Computed values

With PBE, we obtain for tetragonal VAu4 (110) (I4/m, No. 87) (thickness t = 4.6 Å) a surface energy of 0.94 J/m2.
With SevenNet-l3i5 (machine-learned potential), we obtain for monoclinic GeSiN2O (100) (P21, No. 4) (thickness t = 14.4 Å) a surface energy of 1.66 J/m2.
With vdW-DF-C09, we obtain for monoclinic ordered Ta0.8Nb0.2C (100) (C2/m, No. 12) (thickness t = 18.3 Å) (remark: doubtful: it includes the strain energy of another functional's geometry) a surface energy of 3.96 J/m2.
Calculations on α-GeTe (11-20) (R3m, No. 160) (thickness t = 8.4 Å) with PW91 yield a surface energy of 0.21 J/m2.
Calculations on fcc Cu (110) (thickness t = 3.8 Å) with PBEsol yield a surface energy of 1.88 J/m2. In experiments on Cu (Fm-3m), the mean surface energy is 1.67 J/m² (solid-vapour, used for boundary data at 1065 C).
Calculations on the (001) surface of wolframite-type ScTaO4 (P2/c) (5.1 Å film) with PET-OMAD-S (machine-learned potential) yield a surface energy of 1.31 J/m2.
With r2SCAN, we obtain for monoclinic PtPdTe4 (001) (P21/c, No. 14) (thickness t = 6.6 Å) (remark: doubtful: it includes the strain energy of another functional's geometry) a surface energy of 0.15 J/m2.
With PET-OMAD-S (machine-learned potential), we obtain for monoclinic ordered Sr0.5Ca0.5Zn2P2 (010) (C2/m, No. 12) (thickness t = 4.0 Å) a surface energy of 0.76 J/m2.
Calculations on the (110) facet of sellaite (MgF2) (thickness t = 9.8 Å) with r2SCAN+D4 yield a surface energy of 0.88 J/m2.
Calculations on the (11-20) surface of θ-TaN (P-6m2) (10.3 Å film) with MACE-MPA-0 (machine-learned potential) yield a surface energy of 2.66 J/m2.
Calculations on orthorhombic BaCl2 (010) (Pnma, No. 62) (thickness t = 9.3 Å) with PBEsol yield a surface energy of 0.29 J/m2.
Calculations on monoclinic WMoC (001) (P21/c, No. 14) (thickness t = 12.1 Å) with LDA (remark: doubtful: it includes the strain energy of another functional's geometry) yield a surface energy of 3.74 J/m2.
With PET-MAD-S 1.6+D3(BJ) (machine-learned potential), we obtain for the (100) surface of Hg2MgSTe2 (Imm2) (8.9 Å film) a surface energy of 0.38 J/m2.
With PBE, we obtain for the (11-20) surface of InGaAs2 (P3m1) (4.1 Å film) (remark: doubtful: it includes the strain energy of another functional's geometry) a surface energy of 0.35 J/m2.
With SevenNet-l3i5 (machine-learned potential), we obtain for t-HfO2 (100) (thickness t = 7.1 Å) a surface energy of 0.94 J/m2.
Calculations on monoclinic ZrO2 (010) (P21/c, No. 14) (thickness t = 7.9 Å) with PBE yield a surface energy of 2.17 J/m2. Experiment gives ZrO2 (monoclinic, P21/c) a mean surface energy of 1.9 J/m² (surface enthalpy, derived from calorimetric data).
Calculations on the (11-20) surface of In2PSb (P3m1) (4.4 Å film) with PBEsol yield a surface energy of 0.37 J/m2.
With SCAN, we obtain for hexagonal TaP (11-20) (P-6m2, No. 187) (thickness t = 9.9 Å) (remark: doubtful: it includes the strain energy of another functional's geometry) a surface energy of 2.77 J/m2.
With EAM (force field), we obtain for the (110) surface of WMo3 (P4/mmm) (4.4 Å film) a surface energy of 2.27 J/m2.
Calculations on monoclinic Au5Ag (100) (C2/m, No. 12) (thickness t = 7.2 Å) with WC (remark: doubtful: it includes the strain energy of another functional's geometry) yield a surface energy of 0.97 J/m2.
With MACE-MPA-0 (machine-learned potential), we obtain for zinc-blende AlP (110) (F-43m, No. 216) (thickness t = 9.7 Å) a surface energy of 0.86 J/m2.
Calculations on wurtzite InSb (10-10) (thickness t = 12.1 Å) with PBEsol+D3(BJ) (remark: doubtful: it includes the strain energy of another functional's geometry) yield a surface energy of 0.58 J/m2.
With PBEsol, we obtain for orthorhombic PtNi3Al4 (100) (Cmmm, No. 65) (thickness t = 8.7 Å) a surface energy of 2.36 J/m2.
With PBE, we obtain for hexagonal Pt2Si3 (0001) (P63/mmc, No. 194) (thickness t = 18.2 Å) a surface energy of 1.11 J/m2.